Formula, Space group, Case, Functional, Remark, Result
"dissociation of adsorbed CH₃NC(CH₃)(O)NCH₃ into adsorbed N,N'-dimethylacetamidinate and O on Cu(111)", -, "Me-amd: N,N'-dimethylacetamidinate", rev-vdW-DF2, -, "C-O separation at the saddle point for the dissociating bond 1.56 Å; absolute value of the transition-state imaginary frequency, frozen slab 64 cm^-1; Q_ads^TS (Bader, net) -1.26 e; ZPVE correction to the forward barrier height -0.04 eV"
"bare, unpassivated (110) NiAl", -, "surface Ni atom (bonded to 6 Al and 4 Ni, and to S of the adsorbate; 0.1 Å above the adsorbate-free surface's top heavy atom) beside intact adsorbed H2S, adsorbed at a surface density of 1.08 × 10¹⁴ per cm²", PBEsol ΔSCF on r2SCAN+rVV10 geometries, "its lab check passed, but had no case like this", "Ni 2p3/2 BE (vs. EF, one-point calibration to experiment) 852.76 eV; nickel 2p3/2 core-electron binding energy shift (ΔCEBE) from the same level in the substrate -0.11 eV"
underdense amorphous InGaZnO₄ of density 5.24 g/cm³, -, "In atom (bonded to 5 O; 3.44 Å from the defect) at an O vacancy (charge 0; the missing O was bonded to 3 In and 1 Zn; nearest metals In at 1.5 Å, In at 2.0 Å, Zn at 2.8 Å, In at 2.8 Å and In at 3.3 Å)", HSE06 on r2SCAN geometries, "such values missed their lab check, which had only other elements; a learned potential made the glass; the sign means little, as η is near 1", ¹¹⁵In quadrupolar coupling constant C_Q 86 MHz
4H-SiC, -, "carbon–fluorine defect pair (C_Si–F_C), 4H polytype, charge 0, Cs symmetry, local vibrational mode: the only one, mostly of atoms other than the defect's C and F, in a phonon gap", r²SCAN, -, proportion of the vibrational mode's kinetic energy localised on one carbon atom 1.57 Å from the defect's carbon 0.44; fractional contribution of a nearby carbon atom to the kinetic energy of the mode (greater of 2 such contributions) 0.15; squared amplitude of the normalized mass-weighted eigenvector on a nearby C atom (smaller value of 2 such atoms) 0.09; proportion of the vibrational mode's kinetic energy localised on the carbon of the defect 0.04
5-coordinated surface site of GaF₃ (01-12), -, "reaction Ga(HCOO)* + F* + HCOOH(g) → Ga(HCOO)2* + HF(g) at a top Ga atom (originally bonded to 5 F), 2.01 nm² supercell", HSE06-D3(BJ)//r2SCAN+rVV10, not checked against measurements; a state may be metastable, reaction energy ΔE for taking up the ligand -0.20 eV
acetone adsorbed on amorphous SiO2 with 2.1 OSiMe3 and 2.1 OH per nm², -, "coverage 0.69 per nm², intact", rev-vdW-DF2//r2SCAN+rVV10, "not checked against measurements; distant slab atoms move, so it may depend on the cell's size; one small patch, and a learned potential made the glass; the surface is metastable, as it has a lower form; at best metastable, as a reacted form is lower in r2SCAN+rVV10", "energy of adsorption, negative when adsorption is favorable -0.61 eV"
amorphous In-Ga-Zn oxide (In:Ga:Zn = 3:1:2), -, "O atom (of a hydroxyl; neighbours Zn at 1.97 Å (which has 5 O), In at 2.31 Å (5 O), In at 2.34 Å (5 O); H at 0.998 Å; 1.0 Å from the defect) at interstitial H (charge +1; as a hydroxyl; nearest metals Zn at 2.3 Å, Zn at 2.3 Å, In at 2.6 Å, In at 2.9 Å and In at 3.0 Å), 1 eV broadening, energy scale calibrated to ZnO's measured peak", r2SCAN with a full core hole, such values missed their lab check; a learned potential made the glass, "photon energy at which the O K-edge absorption cross section first reaches 0.25 Mb 533.16 eV; E_centroid (O K-edge XAS, 528–548 eV) 539.30 eV; oxygen K-edge absorption peak energy (1st of 4 peaks) 535.1 eV; energy of the 2nd of 4 maxima in the oxygen K-edge X-ray absorption spectrum 537.0 eV; energy of the 3rd of 4 peaks in the O K-edge XAS spectrum 539.5 eV; X-ray absorption peak energy Ep (O K edge, 4th of 4 peaks) 546.3 eV"
hydrogen interstitial near the heterointerface of an amorphous Al₂O₃ film on amorphous InGa₃Zn₂O₈, -, "host a-InGa₃Zn₂O₈, depth from interface 2: 3.0 Å, bonded neighbors: 1 O at q = +1, 1 Ga and 1 In at q = -1, Fermi level: VBM of a-InGa₃Zn₂O₈, reservoir: H₂ molecules", r²SCAN, one site in one model; its depth differs with its charge; not checked against measurements, defect formation energy in charge state +1 -2.18 eV
antipolar orthorhombic (Pbca) ZrO2 with Y on 6.25% of the cation sites and Ta on 6.25% of the cation sites, -, "clamped to the polar phase's (001) plane at +2% biaxial strain, in its own lowest orientation, one quasi-random Zr28Y2Ta2O64 cell", r2SCAN+rVV10, -, average QTAIM atomic charge of Y 2.25 e; average QTAIM atomic charge of Zr 2.69 e; average QTAIM atomic charge of Ta 3.04 e; average QTAIM atomic charge of O -1.34 e
"La,Ce-codoped m-Hf₀.₅Zr₀.₅O₂ (P21/c), 12.5% La and 6.25% Ce per cation site, compensating V_O on 3.12% of O sites", -, "no applied stress, one SQS realization with cell contents Hf₁₃Zr₁₃La₄Ce₂O₆₂", PBEsol, not checked against measurements, orientationally averaged ε∞ 5.19
B20 CoSi, -, iron dopant on a cobalt site (Fe_Co), PBEsol, not checked against measurements, lowest principal value of the force dipole tensor (positive when it dilates the crystal) 0.1 eV; intermediate eigenvalue of the elastic dipole tensor (positive for lattice expansion) 1.0 eV; largest eigenvalue of the defect force-dipole tensor (positive when the defect expands the lattice) 1.0 eV
gaseous Ru(EtCp)(dmpd), -, "dmpd: 2,4-dimethylpentadienyl", PBE0-D3(BJ), -, distance from the Ru centre to the nearest C ligand atom 2.144 Å; longest Ru-C bond length from the central atom to a ligand 2.214 Å; IAO charge on the central Ru 0.66 e; q_Bader of the central Ru 0.68 e
uncovered (0001) face of cobalt, -, "surface Co atom (bonded to 9 Co, and to S of the adsorbate; 0.1 Å above the adsorbate-free surface's top heavy atom; one of 2 alike) beside reacted MeSH (split into CH3S (on Co) and H (on Co)), adsorbed at a surface density of 1.19 × 10¹⁴ per cm²", RPBE ΔSCF on r2SCAN+rVV10 geometries, "its lab check passed, but had no case like this; its calibration, in a metal, may not carry over; other products may be lower; about the mean of a spin-split line", "Co 2p3/2 BE (vs. EF, one-point calibration to experiment) 778.16 eV"
MgO, Fm-3m, "gold dopant on a magnesium site (Au_Mg), ground-state structure at each charge state q", r²SCAN, the spin is unsure; not checked against measurements, "relaxation volume at charge +1, Fermi level at the top of the valence band 8.0 Å³; Ω_rel for q = +1 with EF at the conduction-band minimum 17.8 Å³"
clean (110) facet of W, -, "reaction [C2H3O2]* + Mo(NMe2)4 → NMe2* + [C2H3O2]Mo(NMe2)3* (Mo(NMe2)4 = tetrakis(dimethylamido)molybdenum) at a full inhibitor layer of acetic acid (bound by AcOH → C2H3O2* + ½ H2; 7.4 per nm²), lateral cell area 1.48 nm², under 10 Pa of gas", transition-state theory on optB88-vdW//r2SCAN+rVV10, "not checked against measurements; from a constrained structure, not a true saddle; with estimated vibrations", log10(k/s⁻¹) from the adsorbed state at 250 °C -70.2
amorphous-phase Ga₂O₃, -, "Ga atom (with a share of the trapped electrons; neighbours O at 1.87 and 1.94 Å; nearest metal Ga at 2.49 Å; 3.2 Å from the defect) at interstitial H (charge -1; as a hydroxyl; nearest metals Ga at 2.4 Å, Ga at 2.4 Å, Ga at 2.8 Å, Ga at 3.2 Å and Ga at 3.4 Å)", LAK on r2SCAN geometries, "such values missed their lab check; a learned potential made the glass; metals trap two of the electrons, and in HSE06 such forms are almost never as stable as charge +1; includes a lasting rearrangement of the glass", ⁷¹Ga QCC (C_Q) 47.6 MHz; EFG asymmetry parameter η 0.89
gaseous chlorodimethylaluminium dimer ([AlMe2Cl]2), -, "Al atom (bonded to 2 C and 2 Cl; one of 2 alike), isolated gas-phase molecule", PBEsol ΔSCF on r2SCAN+rVV10 geometries, "its lab check passed, but lacked some of these elements; its calibration, in a metal, may not carry over", "Al 2p3/2 binding energy (referenced to the vacuum level, calibrated to one measured line) 79.93 eV"
bare Ru(0001), -, "reaction Ta(NMe2)5 → C10H29N5Ta* + H* (by C-H scission; Ta(NMe2)5 = pentakis(dimethylamido)tantalum) at a full inhibitor layer of acetylacetone (enol) (bound by Hacac → C5H7O2* + ½ H2; 2.5 per nm²), less one molecule per cell,, 1.57 nm² cell, gas at 10 Pa", transition-state theory on r2SCAN+rVV10, not checked against measurements; with estimated vibrations, log10 of the frequency factor for reaction of the adsorbed molecule in s⁻¹ at 250 °C 9.6; log10(k/s⁻¹) from the adsorbed state at 250 °C 4.2
Al(CH₃CH(CH₂)CH₃)2Cl/γ-TiAl(110) (Al-terminated), -, -, RPBE//rev-vdW-DF2, "the same calculation in rev-vdW-DF2 missed its lab check; some starts fell apart, so it may be short-lived", Ead (negative = bound) -0.10 eV; formation energy w.r.t. Al(s) + CH₄(g) + HCl(g) + H₂(g) 5.15 eV
one Co atom on a free-standing 1H-WSe₂ sheet with an isolated W vacancy, -, -, r2SCAN+rVV10, "not checked against measurements; the atom falls into the opening, which then holds it; leaving the opening costs more", "Ea for penetration of the sheet from above, from the landing site 0.00 eV; Eb(bottom→top) through the sheet, referenced to the landing site 0.00 eV"
gaseous Ir(EtCp), -, name: (ethylcyclopentadienyl)iridium, binary-encounter-Bethe (BEB) theory on Hartree-Fock orbitals with an ωB97M-V threshold, not checked against measurements; Hartree-Fock's electronic state may differ from DFT's, total electron ionization cross section at 50 eV 21.8 Å²; total electron ionization cross section at 70 eV 22.8 Å²; total electron ionization cross section at 100 eV 22.1 Å²; total electron ionization cross section at 200 eV 17.5 Å²; total electron ionization cross section at 500 eV 10.3 Å²; total electron ionization cross section at 1000 eV 6.22 Å²
clean (110) facet of Mo, -, "TaCl5 adsorbed on a full inhibitor layer of butanethiol (bound by BuSH → C4H9S* + ½ H2; 5.9 per nm²), less one molecule per cell,, surface cell area 1.54 nm²", r2SCAN+rVV10, "the adsorbed precursor is ionized, so this holds only at about one per cell", smallest separation between an Ta atom of the molecule and an H atom of an inhibitor 2.68 Å; vertical distance of the precursor's Ta above the undisturbed layer's highest heavy atom 2.6 Å; Bader charge of the adsorbate -0.44 e
bare m-HfO₂(-111) with adsorbed HBr, -, 0.76 intact molecules per nm², r2SCAN+rVV10, "at best metastable, as a reacted form is lower in r2SCAN+rVV10", "adsorbate charge state from Bader charge analysis (net charge, electron gain negative) 0.04 e; adsorbate-induced shift of the vacuum level -0.33 eV"
wurtzite Al0.75Sc0.25N with B on 8.33% of the cation sites, -, "stress-free, one quasi-random Al32Sc12B4N48 cell, single domain", r²SCAN, the same calculation in r2SCAN+rVV10 missed its lab check, "piezoelectric coefficient d33 13.6 pm/V; piezoelectric coefficient d31 -5.1 pm/V; piezoelectric coefficient d15 -2.4 pm/V; substrate-clamped piezoelectric response d33,f along c 8.68 pm/V"